[r²SCAN+rVV10] bare (100)-oriented germanium surface with asymmetric dimers in a primitive (2×2) pattern, surface Ge atom (bonded to 3 Ge, and to Al of the adsorbate; 0.3 Å below the adsorbate-free surface's top heavy atom) beside intact adsorbed AlMe2Cl, areal coverage of 0.78 per square nanometer (remark: at best metastable, as a reacted form is lower): minimum Ge–Ge bond length = 2.47 Å, longest Ge–Ge bond length = 2.49 Å, d(Ge–Al_ads) = 2.56 Å